{"compound": "α-cristobalite SiO₂(101) with a single-silanol density of 4.9 nm⁻²", "system": "band of the bend of OH bonded to Si (mixed with the Si-O stretch of OH bonded to Si; motion of the slab's own bonds; 4 modes per cell) at the reacting site before the step O-H* + MoOCl4 → O-MoOCl3* + HCl, 1.6 nm² cell", "method": "r2SCAN+rVV10", "remark": "not checked against measurements", "IR intensity per cell from the dynamic dipole normal to the surface [km/mol]": 6.5}
{"compound": "amorphous InGaZnO_x (In/Ga/Zn molar ratio 10/1/1)", "system": "O atom (bonded to 4 In; 2.98 Å from the defect) at an O vacancy with one H 2.3 Å away (charge -1; as H on metal; the missing O was bonded to 3 In; the metals nearest to the vacant site are In at 1.5 Å, In at 1.9 Å, In at 2.3 Å, In at 3.1 Å and In at 3.5 Å)", "method": "HSE06 on r2SCAN geometries", "remark": "such values missed their lab check; a learned potential made the glass; it may ionize in a larger cell; metals trap two of the electrons, and in HSE06 such forms are almost never as stable as charge +1", "C_Q (e²qQ/h) of ¹⁷O [MHz]": -1.03}
{"compound": "MgZnO₂", "space_group": "Pmc2₁", "system": "cerium at the magnesium position (Ce_Mg), an ordered alloy", "method": "HSE06", "remark": "a further charge may be stable; not checked against measurements", "maximum stable charge state [e]": 2, "lowest stable net charge [e]": 0.00}
{"compound": "Si–O bond cleavage by aqueous HF₂⁻ in the low-k organosilicate cluster model Si(CH₃)F₂-OSiH₃", "system": "3 further explicit waters, etchant at 1 mol/L, associative path", "method": "r2SCAN-D4/SMD//B3LYP-D4", "remark": "this method missed its lab check; the vibrations don't confirm a saddle", "overall free-energy barrier ΔG‡ (25 °C, largest climb from the reactants or any earlier minimum) [kJ/mol]": 46.1, "log10 k (Eyring, per bond, k in s⁻¹, 25 °C, 1 M etchant)": 4.7}